Task: estimate the r2SCAN on HSE06 geometries result for manganese substituting for silicon (Mn(Si)) in β-silicon nitride [P6_3/m, hexagonal] (charge +1, spin 1, about Cs symmetry, nucleus: Mn with 4 N at 1.74 to 1.78 Å, part of the defect and with the most spin).
Answer: spin density integrated over the atom's Voronoi cell 1.825 electrons

Task: estimate the r2SCAN on HSE06 geometries result for carbon in an interstitial position (C(i)) in zinc-blende Si0.5Ge0.5 (an ordered alloy, charge -1, spin 1/2, about Cs symmetry, nucleus: Ge with 4 Si at 2.42 to 2.51 Å, 3.45 Å from the atom with the most spin).
Answer: spin density integrated over the atom's Voronoi cell 0.028 electrons

Task: estimate the r2SCAN on HSE06 geometries result for carbon in an interstitial position (C(i)) in monoclinic zirconia (charge +3, spin 1/2, about C1 symmetry, nucleus: C with 3 O at 1.35 to 1.39 Å and 3 Zr at 2.65 to 2.76 Å, part of the defect and with the most spin) (remark: this charge is never the stable one).
Answer: spin density integrated over the atom's Voronoi cell 0.589 electrons

Task: estimate the PBEsol on HSE06 geometries result for fluorine substituting for oxygen (F(O)) in ferroelectric orthorhombic hafnium oxide (charge 0, spin 1/2, on the O site with 3 Hf at a mean 2.10 Å, about C1 symmetry, nucleus: Hf with 7 O at 2.06 to 2.22 Å, 3.38 Å from the atom with the most spin) (remark: this charge is never the stable one; the electron may be partly the host's own).
Answer: spin density integrated over the atom's Voronoi cell 0.027 electrons

Q: What does r2SCAN on HSE06 geometries give for N on O's site next to N on O's site in alpha-quartz SiO2 [P3221] (charge -1, spin 1/2, about C1 symmetry, nucleus: Si with 1 N at 1.63 Å and 3 O at 1.64 to 1.65 Å, 3.56 Å from the atom with the most spin) (remark: HSE06, which gave the structure, may spread the hole too far)?
A: The spin density integrated over the atom's Voronoi cell is 0.008 electrons.

Task: estimate the r2SCAN on HSE06 geometries result for Al on Sn's site next to a vacancy of O in rutile SnO2 [P42/mnm] (charge +2, spin 1/2, about Cs symmetry, nucleus: Sn with 6 O at 2.02 to 2.26 Å, 2.26 Å from the atom with the most spin).
Answer: spin density integrated over the atom's Voronoi cell -0.006 electrons

Q: What does PBEsol on HSE06 geometries give for phosphorus substituting for oxygen (P(O)) in α-alumina (charge 0, spin 1/2, about C2 symmetry, nucleus: P with 4 Al at 2.12 to 2.24 Å, part of the defect and with the most spin)?
A: The spin density integrated over the atom's Voronoi cell is 0.593 electrons.

Q: What does HSE06 give for a complex of a germanium substitutional and a zinc substitutional (Ge(Si)–Zn(Si)) in diamond cubic silicon (charge +1, spin 3/2, about C3v symmetry, nucleus: Ge with 3 Si at 2.39 Å and 1 Zn at 2.49 Å, part of the defect, 2.49 Å from the atom with the most spin) (remark: the ground state is unsure; probably depends on the cell's size; sensitive to the k-mesh)?
A: The spin density integrated over the atom's Voronoi cell is 0.261 electrons, the integrated s spin density inside the atomic PAW sphere is 0.010 electrons, the local p-channel spin population (PAW-sphere projection) is 0.152 electrons and the d contribution to the site's PAW-sphere spin magnetisation is 0.005 electrons.

Q: What does HSE06 give for a vacancy of In next to a vacancy of P in zinc-blende InP [F-43m] (charge +1, spin 1/2, about Cs symmetry, nucleus: P with 3 In at 2.55 to 2.56 Å, with the most spin)?
A: The spin density integrated over the atom's Voronoi cell is 0.741 electrons, the integrated s spin density inside the atomic PAW sphere is 0.021 electrons, the local p-channel spin population (PAW-sphere projection) is 0.367 electrons and the d contribution to the site's PAW-sphere spin magnetisation is -0.001 electrons.

Q: What does r2SCAN on HSE06 geometries give for nitrogen in an interstitial position (N(i)) in ordered Hf0.5Zr0.5O2 [Pc, monoclinic] (polar orthorhombic phase, Hf and Zr in alternate (001) planes, charge +2, spin 1/2, about C1 symmetry, nucleus: Hf with 7 O at 1.97 to 2.27 Å and 1 N at 2.37 Å, 2.37 Å from the atom with the most spin)?
A: The spin density integrated over the atom's Voronoi cell is 0.016 electrons.

Q: What does HSE06 give for fluorine substituting for oxygen (F(O)) in rutile (titanium dioxide) (charge 0, spin 1/2, about Cs symmetry, nucleus: F with 3 Ti at 2.08 to 2.14 Å, part of the defect, 2.08 Å from the atom with the most spin)?
A: The spin density integrated over the atom's Voronoi cell is 0.017 electrons and the local p-channel spin population (PAW-sphere projection) is 0.002 electrons.

Q: What does PBEsol on HSE06 geometries give for a complex of phosphorus substituting for carbon and a carbon-site vacancy (P(C)–V(C)) in 4H-silicon carbide [P6_3mc, hexagonal] (4H polytype, charge 0, spin 1/2, on the hexagonal site of C and the quasi-cubic site of C, about Cs symmetry, nucleus: Si with 4 C at 1.88 to 1.90 Å, 3.11 Å from the atom with the most spin, mean of 2 alike) (remark: this charge is never the stable one)?
A: The spin density integrated over the atom's Voronoi cell is 0.014 electrons.

Q: What does DD-PBE0 on HSE06 geometries give for an indium-site vacancy (V(In)) in bixbyite indium oxide (charge 0, spin 1/2, on the In site with 6 O at a mean 2.19 Å, about C2 symmetry, nucleus: In with 5 O at 2.05 to 2.21 Å, 3.16 Å from the atom with the most spin, mean of 2 alike)?
A: The spin density integrated over the atom's Voronoi cell is 0.000 electrons.

Task: estimate the PBEsol on HSE06 geometries result for a lanthanum-site vacancy (V(La)) in A-lanthanum oxide (charge 0, spin 1/2, about C1 symmetry, nucleus: La with 7 O at 2.28 to 2.81 Å, 4.03 Å from the atom with the most spin) (remark: a lower, rearranged state exists; the state is in doubt).
Answer: spin density integrated over the atom's Voronoi cell -0.001 electrons

Task: estimate the DD-PBE0 on HSE06 geometries result for a silicon-site vacancy (V(Si)) in hafnium silicate [I4_1/amd, tetragonal] (charge +1, spin 3/2, about Cs symmetry, nucleus: Hf with 8 O at 2.11 to 2.22 Å, 4.63 Å from the atom with the most spin) (remark: this charge is never the stable one; a lower, rearranged state exists; the state is in doubt; the ground state is unsure).
Answer: spin density integrated over the atom's Voronoi cell -0.013 electrons

Q: What does r2SCAN on HSE06 geometries give for a single vacancy (V(C)) in diamond (carbon) (charge +1, spin 1/2, about C2v symmetry, nucleus: C with 4 C at 1.50 to 1.56 Å, 1.5 Å from the atom with the most spin, mean of 4 alike)?
A: The spin density integrated over the atom's Voronoi cell is -0.005 electrons.